Computed values

monolayer PtSe2 on a polar monolayer of CuInP2Se6, √3×√3 on 1×1 cells, rotated by 30°, the polar layer strained to fit, as the polar layer's dipole switches from away from PtSe2 to toward it | rev-vdW-DF2 (remark: not checked against measurements) | ΔE/A: -0.56 meV/Å² | shift of the electrostatic potential in the vacuum above relative to that in the vacuum below: 0.548 V | VBO change (PtSe2 edge minus polar-layer edge): -0.289 eV | change in the average electrostatic potential at the PtSe2 atoms relative to that at the polar-layer atoms: 0.234 V